{"compound": "defect chalcopyrite zinc indium selenide", "method": "GGA-PBEsol", "energy relative to the Aem2 structure [meV/atom]": -10.19}